crystal & system & functional & remark & result \\
\hline
amorphous SiO2 with 4.1 OH per 100 Å² of surface & reaction O-H* + InMe3 → O-InMe2* + CH4 (InMe3 = trimethylindium) at a full inhibitor layer of (dimethylamino)trimethylsilane (bound by SiMe3(NMe2) + H* → SiC3H9* + C2H7N; 2.8 per nm²), at a gas pressure of 10 Pa, in a 1.45 nm² simulation cell & transition-state theory on rev-vdW-DF2//r²SCAN+rVV10 & not checked against measurements; one patch of a glass that a learned potential made; the slab has a lower form; with estimated vibrations & lg(r_net / s⁻¹) per site, competing pathways excluded, T = 150 °C -13.5; lg(r_net / s⁻¹) per site, competing pathways excluded, T = 250 °C -11.4; lg(r_net / s⁻¹) per site, competing pathways excluded, T = 350 °C -10.0 \\
a-Si3N4 with 4.3 NH2/nm² and 4.3 NH/nm² & reaction N-H* + Ru(EtCp)2 → N-Ru(EtCp)* + EtCpH (Ru(EtCp)2 = bis(ethylcyclopentadienyl)ruthenium), at a gas pressure of 10 Pa, in a 1.16 nm² simulation cell & transition-state theory on HSE06-D3(BJ)//r²SCAN+rVV10 & r2SCAN+rVV10 missed its lab check on sticking probabilities; a higher saddle may lie on the way; a lower path may exist; crowded by its periodic images; its edge-sharing tetrahedra may be unusually reactive; one patch of a glass that a learned potential made; the slab has a lower form & lg(r_net / s⁻¹) per site, competing pathways excluded, T = 150 °C -20.8; lg(r_net / s⁻¹) per site, competing pathways excluded, T = 250 °C -17.1; lg(r_net / s⁻¹) per site, competing pathways excluded, T = 350 °C -14.5; lg(r_net / s⁻¹) per site, competing pathways excluded, T = 450 °C -12.7 \\
bare (0001) face of ruthenium & reaction HfCp2Cl2 → Hf(C5H5)2Cl* + Cl* (HfCp2Cl2 = dichlorobis(cyclopentadienyl)hafnium), at a gas pressure of 10 Pa, in a 1.01 nm² simulation cell & transition-state theory on optB88-vdW//r²SCAN+rVV10 & r2SCAN+rVV10 missed its lab check on sticking probabilities; a higher saddle may lie on the way; other bonds change too & lg(r_net / s⁻¹) per site, competing pathways excluded, T = 150 °C 4.1; lg(r_net / s⁻¹) per site, competing pathways excluded, T = 250 °C 3.9; lg(r_net / s⁻¹) per site, competing pathways excluded, T = 350 °C 2.0; lg(r_net / s⁻¹) per site, competing pathways excluded, T = 450 °C -0.2 \\
bare (110) face of tungsten & reaction HfCl4 → HfCl3* + Cl*, at a gas pressure of 10 Pa, in a 1.13 nm² simulation cell & transition-state theory on optB88-vdW//r²SCAN+rVV10 & r2SCAN+rVV10 missed its lab check on sticking probabilities; other bonds change too; the product can fall back, so it assumes a further step that takes 1 s & lg(r_net / s⁻¹) per site, competing pathways excluded, T = 150 °C -3.1; lg(r_net / s⁻¹) per site, competing pathways excluded, T = 250 °C -2.6; lg(r_net / s⁻¹) per site, competing pathways excluded, T = 350 °C -2.2; lg(r_net / s⁻¹) per site, competing pathways excluded, T = 450 °C -2.0 \\
amorphous HfO2 with 6.7 OH per nm² & reaction [C2H5S]* + Hf(NMe2)4 → NMe2* + [C2H5S]Hf(NMe2)3 (Hf(NMe2)4 = tetrakis(dimethylamido)hafnium) at a full inhibitor layer of ethanethiol (bound by EtSH + OH* → C2H5S* + H2O; 3.3 per nm²), 1.19 nm² cell, gas at 10 Pa & transition-state theory on HSE06-D3(BJ)//r²SCAN+rVV10 & not checked against measurements; from a constrained structure, not a true saddle; in the adsorbed product the ligand only bridges to the surface; one patch of a glass that a learned potential made; the products lie above the transition state; with estimated vibrations & lg(r_net / s⁻¹) per site, competing pathways excluded, T = 150 °C -7.6; lg(r_net / s⁻¹) per site, competing pathways excluded, T = 250 °C -7.6; lg(r_net / s⁻¹) per site, competing pathways excluded, T = 350 °C -7.6 \\
amorphous Al2O3 with 7.2 OH per nm² & reaction C3H7O* + H2 → iPrOH + H* at a full inhibitor layer of isopropanol (bound by iPrOH + OH* → C3H7O* + H2O; 3.6 per nm²), 1.11 nm² cell, gas at 10 Pa & transition-state theory on optB88-vdW//r²SCAN+rVV10 & r2SCAN+rVV10 missed its lab check on layers' densities and losses; one patch of a glass that a learned potential made; the slab has a lower form & lg(r_net / s⁻¹) per site, competing pathways excluded, T = 150 °C -22.7; lg(r_net / s⁻¹) per site, competing pathways excluded, T = 250 °C -16.9; lg(r_net / s⁻¹) per site, competing pathways excluded, T = 350 °C -13.0; lg(r_net / s⁻¹) per site, competing pathways excluded, T = 450 °C -10.2 \\